Simulation summary

1. KNaLaNbO₅ (space group P4/nmm, no. 129): PBEsol ΔHf -2.74 eV/atom
2. Ag₂GaAl₆ (space group C2/m, no. 12): r²SCAN-L (remark: doubtful: it includes the strain energy of another functional's geometry) ΔHf 0.08 eV/atom
3. MnRhCoZn (space group F4̄3m, no. 216): HSE06 (remark: doubtful: it includes the strain energy of another functional's geometry) ΔHf -0.23 eV/atom
4. In3TiSn2O6 (space group C2/m): LDA (remark: doubtful: it includes the strain energy of another functional's geometry) ΔHf -1.63 eV/atom
5. Ga5N3As2 (space group C2): r2SCAN ΔHf -0.36 eV/atom
6. FrRbK₂Br₄ (space group P2/m, no. 10): r2SCAN ΔHf -2.06 eV/atom
7. W2Ru2Cu3Ni (space group Fmmm): AM05 (remark: doubtful: it includes the strain energy of another functional's geometry) ΔHf 0.22 eV/atom
8. WTiO₄ (space group I4̄m2, no. 119): HSE06 (remark: doubtful: it includes the strain energy of another functional's geometry) ΔHf -2.36 eV/atom
9. Ti₂Cu₃Si (space group P6₃/mmc, no. 194): PET-OMat-S (machine-learned potential) ΔHf -0.32 eV/atom
10. NaLiMg₄In₂Se₈ (space group Pm, no. 6): PBEsol ΔHf -0.98 eV/atom
11. Ca₂MgO₃ (space group P3̄m1, no. 164): HSE06 ΔHf -2.85 eV/atom
12. Sr₅CaHfO₈ (space group Immm, no. 71): LDA (remark: doubtful: it includes the strain energy of another functional's geometry) ΔHf -3.45 eV/atom